compound	symmetry	system	functional	calculated E_gap [eV]
BeLiAs	P4/nmm	-1% axial strain in the [100] direction	GW (G0W0@PBE)	1.58
ordered MoS0.5Se1.5	Imm2	(010) plane strained biaxially by +2%	r2SCAN+D3(BJ)	0.50